Simulation summary

Calculations on MnFeCoNi5 [Amm2] with PBEsol+DMFT yield a maximum long-time d-shell magnetic moment in the paramagnetic phase of 3.413 μB and a largest instantaneous d-shell magnetic moment of 3.601 μB.
With PBEsol+DMFT, we obtain for FeCuSi [Cmcm] a maximum long-time d-shell magnetic moment in the paramagnetic phase of 0.821 μB, a largest instantaneous d-shell magnetic moment of 1.875 μB and a quasiparticle mass enhancement of 2.139.
With PBEsol+DMFT, we obtain for BaCrS2 [P4/nmm] ((001) in-plane biaxial strain of -1.5%) a maximum long-time d-shell magnetic moment in the paramagnetic phase of 3.705 μB and a largest instantaneous d-shell magnetic moment of 3.859 μB.
With PBEsol+DMFT, we obtain for Fe5Ga2Ge [I4/mmm] a maximum long-time d-shell magnetic moment in the paramagnetic phase of 2.216 μB and a largest instantaneous d-shell magnetic moment of 2.529 μB.
With PBEsol+DMFT, we obtain for ScTiP2 [R-3m] (fixed ScHfP2 cell) a maximum long-time d-shell magnetic moment in the paramagnetic phase of 0.185 μB, a largest instantaneous d-shell magnetic moment of 1.575 μB and a quasiparticle mass enhancement of 1.175.
With PBEsol+DMFT, we obtain for NbCo4Pt [F-43m] ((001) in-plane biaxial strain of -1.5%) a maximum long-time d-shell magnetic moment in the paramagnetic phase of 0.547 μB, a largest instantaneous d-shell magnetic moment of 1.736 μB and a quasiparticle mass enhancement of 1.754.
Calculations on Co3CuAl3 [R3m] (uniaxial [0001] strain of +1.5%) with PBEsol+DMFT yield a maximum long-time d-shell magnetic moment in the paramagnetic phase of 1.100 μB, a largest instantaneous d-shell magnetic moment of 1.701 μB and a quasiparticle mass enhancement of 2.460.
With PBEsol+DMFT, we obtain for Fe3Ir2PdNi6 [Pmm2] a maximum long-time d-shell magnetic moment in the paramagnetic phase of 2.619 μB and a largest instantaneous d-shell magnetic moment of 2.809 μB.
Calculations on TiNbV2N4 [P4/mmm] (-2% biaxial strain in the (110) plane) with PBEsol+DMFT yield a maximum long-time d-shell magnetic moment in the paramagnetic phase of 1.307 μB, a largest instantaneous d-shell magnetic moment of 2.105 μB and a quasiparticle mass enhancement of 2.849.
With PBEsol+DMFT, we obtain for ordered MnSi0.5Ge0.5 [P21] ((001) in-plane biaxial strain of +1.6%) a maximum long-time d-shell magnetic moment in the paramagnetic phase of 0.958 μB, a largest instantaneous d-shell magnetic moment of 2.116 μB and a quasiparticle mass enhancement of 2.143.
Calculations on Pb2MnNSb [P4/mmm] (fixed Pb2CaNSb cell) with PBEsol+DMFT yield a maximum long-time d-shell magnetic moment in the paramagnetic phase of 4.378 μB and a largest instantaneous d-shell magnetic moment of 4.426 μB.
Calculations on 2H-NbSe2 with PBEsol+DMFT yield a maximum long-time d-shell magnetic moment in the paramagnetic phase of 0.286 μB, a largest instantaneous d-shell magnetic moment of 1.713 μB and a quasiparticle mass enhancement of 1.210.
Calculations on Cs2CaMn2Te4 [C2/m] (+1.6% biaxial strain in the (010) plane) with PBEsol+DMFT yield a maximum long-time d-shell magnetic moment in the paramagnetic phase of 4.797 μB and a largest instantaneous d-shell magnetic moment of 4.819 μB.
Calculations on Fe2Al3 [I4/mmm] with PBEsol+DMFT yield a maximum long-time d-shell magnetic moment in the paramagnetic phase of 0.304 μB, a largest instantaneous d-shell magnetic moment of 1.626 μB and a quasiparticle mass enhancement of 1.444.
With PBEsol+DMFT, we obtain for FeCu2Co2Pt4 [Cm] a maximum long-time d-shell magnetic moment in the paramagnetic phase of 2.705 μB and a largest instantaneous d-shell magnetic moment of 2.888 μB.
With PBEsol+DMFT, we obtain for ReRu3 [P63/mmc] a maximum long-time d-shell magnetic moment in the paramagnetic phase of 0.077 μB, a largest instantaneous d-shell magnetic moment of 1.550 μB and a quasiparticle mass enhancement of 1.131.